Crystal  Case  Functional  Remark  ¹⁷O quadrupole coupling constant (C_Q) [MHz]
non-crystalline InGaZnO4 formed by cooling at 3 kelvin per picosecond  O atom (bonded to 2 Ga and 1 Zn; 2.61 Å from the defect) at interstitial H (charge -1; as H on metal; nearest metals Zn at 1.8 Å, Zn at 2.0 Å, Ga at 2.0 Å, Ga at 2.8 Å and Zn at 3.1 Å)  HSE06 on r2SCAN geometries  such values missed their lab check; a learned potential made the glass; usually not the lowest form at this charge  -5.83